Q: What does HSE06 give for Sr3Br2F4 (I4/mmm)?
A: The calculated direct gap E<sub>g</sub>^dir is 6.28 eV, the crystallographic density D<sub>x</sub> is 4.51 g/cc and the decomposition energy ΔE<sub>d</sub> (compound minus competing phases) is 3 meV per atom.

Q: What does HSE06 give for Na2Mg(CO3)2 (R-3)?
A: The calculated bandgap is 6.58 eV.

Q: What does r2SCAN give for Rh2PdSn (Fm-3m)?
A: The magnetic moment is 0.18 Bohr magnetons per atom.

Task: estimate the r²SCAN+D4 result for C<sub>3</sub>S<sub>2</sub>Cl<sub>4</sub> (No. 2).
Answer: formation energy from the elements -0.05 eV per atom